## W6IrRh (Pm-3)
HSE06 results
bulk modulus K: 335 GPa

## PtCo3Al4 (Im-3m)
r2SCAN results
bulk modulus K: 179 GPa

## ZrSiC2 (P-4m2)
PET-MAD-S 1.6 (machine-learned potential) results
bulk modulus K: 170 GPa

## CaIn (Pm-3m)
r2SCAN results
bulk modulus K: 37 GPa

## ReCoIn (I4mm)
LDA results
bulk modulus K: 210 GPa

## SrPtSb (P63/mmc)
r2SCAN results
bulk modulus K: 68 GPa

## Ti6RhPd (Pm-3)
PBEsol results
bulk modulus K: 156 GPa

## CoNi2Sn3 (P-3m1), with the lattice vectors of CoNi2Al3
PBEsol results
bulk modulus K: 448 GPa

## perovskite-type CeRh3B
PBEsol results
bulk modulus K: 207 GPa

## ZrV3Co4Ge4 (Pm)
MACE-MPA-0 (machine-learned potential) results
bulk modulus K: 177 GPa

## Hf5In2N3 (R-3m)
PET-OMat-S (machine-learned potential) results
bulk modulus K: 154 GPa

## Pt2In3 (P-3m1)
PET-OMat-S (machine-learned potential) results
bulk modulus K: 101 GPa